In4CuBa (space group Pmma) by r²SCAN => mean Bader charge (Ba) 1.21 e, mean Bader charge (Cu) -0.46 e, mean Bader charge (In) -0.19 e
IrCu2Zn2 (space group C2/c) by r²SCAN => mean Bader charge (Ir) -0.91 e, mean Bader charge (Cu) 0.07 e, mean Bader charge (Zn) 0.38 e
Rb3SmY2S6 (space group C2/m) by r²SCAN+rVV10 => mean Bader charge (Rb) 0.80 e, mean Bader charge (Sm) 1.96 e, mean Bader charge (Y) 2.04 e, mean Bader charge (S) -1.41 e
K3PaGe2O8 (space group P-3m1) by r²SCAN => mean Bader charge (K) 0.86 e, mean Bader charge (Pa) 3.02 e, mean Bader charge (Ge) 2.41 e, mean Bader charge (O) -1.30 e
ScZrFe2 (space group Fm-3m) by r²SCAN => mean Bader charge (Sc) 1.40 e, mean Bader charge (Zr) 1.07 e, mean Bader charge (Fe) -1.24 e
CdRb6Br8 (space group Fm-3m) by r²SCAN+rVV10 => mean Bader charge (Rb) 0.84 e, mean Bader charge (Cd) 1.11 e, mean Bader charge (Br) -0.77 e
Sc4PTe2S (space group P2/m) by r²SCAN => mean Bader charge (Sc) 1.60 e, mean Bader charge (P) -2.08 e, mean Bader charge (Te) -1.31 e, mean Bader charge (S) -1.68 e
RhIrCuSi (space group F-43m) by r²SCAN => mean Bader charge (Rh) -0.42 e, mean Bader charge (Ir) -0.96 e, mean Bader charge (Cu) 0.33 e, mean Bader charge (Si) 1.05 e
LaAlTe3 (space group Pnma) by r²SCAN+rVV10 => mean Bader charge (La) 1.73 e, mean Bader charge (Al) 1.87 e, mean Bader charge (Te) -1.20 e
Cs2UF8 (space group Imm2) by r²SCAN => mean Bader charge (Cs) 0.95 e, mean Bader charge (U) 3.37 e, mean Bader charge (F) -0.66 e
Cr2PdPt9 (space group P4/mmm) by r²SCAN => mean Bader charge (Cr) 1.21 e, mean Bader charge (Pd) 0.16 e, mean Bader charge (Pt) -0.29 e
V3MoRh2 (space group Cmmm) by r²SCAN => mean Bader charge (V) 0.98 e, mean Bader charge (Mo) -0.50 e, mean Bader charge (Rh) -1.23 e
OsCa2H6 (space group Fm-3m) by r²SCAN => mean Bader charge (Ca) 1.50 e, mean Bader charge (Os) -0.08 e, mean Bader charge (H) -0.49 e
La4Au9Al13 (space group P-6m2) by r²SCAN => mean Bader charge (La) 1.56 e, mean Bader charge (Au) -2.95 e, mean Bader charge (Al) 1.56 e
Al2Pd9Sr (space group I4_1/amd) by r²SCAN => mean Bader charge (Sr) 1.45 e, mean Bader charge (Pd) -0.59 e, mean Bader charge (Al) 1.93 e
Pt3GeBi5 (space group P31m) by r²SCAN+rVV10 => mean Bader charge (Pt) -0.84 e, mean Bader charge (Ge) 0.31 e, mean Bader charge (Bi) 0.44 e
Ti6FeRh (space group I4/mmm) by r²SCAN => mean Bader charge (Ti) 0.53 e, mean Bader charge (Fe) -1.20 e, mean Bader charge (Rh) -2.00 e
Ir2TiZr (space group P4/mmm) by r²SCAN => mean Bader charge (Zr) 1.56 e, mean Bader charge (Ti) 1.59 e, mean Bader charge (Ir) -1.57 e
C24H26O6S2 (space group P-1) by r²SCAN+rVV10 => mean Bader charge (C) 0.08 e, mean Bader charge (H) 0.12 e, mean Bader charge (O) -1.27 e, mean Bader charge (S) 1.28 e
U2V2O11 (space group P21/c) by r²SCAN => mean Bader charge (U) 3.08 e, mean Bader charge (V) 2.29 e, mean Bader charge (O) -0.98 e
CrKAs2O7 (space group P-1) by r²SCAN+U => mean Bader charge (K) 0.89 e, mean Bader charge (Cr) 1.98 e, mean Bader charge (As) 2.82 e, mean Bader charge (O) -1.22 e
Bi12GeO20 (space group I23) by r²SCAN => mean Bader charge (Bi) 1.89 e, mean Bader charge (Ge) 2.38 e, mean Bader charge (O) -1.25 e
Rh6Fe5Mg (space group Immm) by r²SCAN => mean Bader charge (Mg) 1.60 e, mean Bader charge (Fe) 0.66 e, mean Bader charge (Rh) -0.82 e
Ga2Zn3Ag2 (space group C2/m) by r²SCAN => mean Bader charge (Ag) -0.30 e, mean Bader charge (Zn) 0.13 e, mean Bader charge (Ga) 0.10 e
Ca2In5Ga (space group I4/mmm) by r²SCAN => mean Bader charge (Ca) 1.29 e, mean Bader charge (In) -0.41 e, mean Bader charge (Ga) -0.54 e
Rh2NiTe2 (space group Ibam) by r²SCAN => mean Bader charge (Ni) 0.00 e, mean Bader charge (Rh) -0.20 e, mean Bader charge (Te) 0.20 e
FeUAs (space group C2/m) by r²SCAN => mean Bader charge (U) 1.31 e, mean Bader charge (Fe) -0.19 e, mean Bader charge (As) -1.12 e
6H-perovskite Ir2LaBa3O9 by r²SCAN => mean Bader charge (Ba) 1.61 e, mean Bader charge (La) 2.07 e, mean Bader charge (Ir) 1.81 e, mean Bader charge (O) -1.17 e
Cs2Pd3USe6 (space group Fmmm) by r²SCAN+rVV10 => mean Bader charge (Cs) 0.81 e, mean Bader charge (Pd) 0.11 e, mean Bader charge (U) 1.95 e, mean Bader charge (Se) -0.65 e
Pd3TiSc2 (space group Cmmm) by r²SCAN => mean Bader charge (Sc) 1.58 e, mean Bader charge (Ti) 1.49 e, mean Bader charge (Pd) -1.55 e
RbP3O8 (space group P-3) by r²SCAN => mean Bader charge (Rb) 0.91 e, mean Bader charge (P) 3.89 e, mean Bader charge (O) -1.57 e
PbAg4Cl6 (space group Cm) by r²SCAN+rVV10 => mean Bader charge (Ag) 0.60 e, mean Bader charge (Pb) 1.35 e, mean Bader charge (Cl) -0.62 e